{"compound": "VCr2MnTe6", "space_group": "P-31c", "system": "(0001)-oriented surface", "method": "r²SCAN", "surface energy [J/m²]": 0.5}